Simulation summary

r2SCAN gives rhombohedral NiBi2Se [R-3m, No. 166] a D_calc of 9.26 g/cm^3, an E_compound − E_competing phases of 58 meV atom⁻¹, an E_coh per atom of 3.08 eV/atom and a density of states at the Fermi level of 0.34 per eV per atom.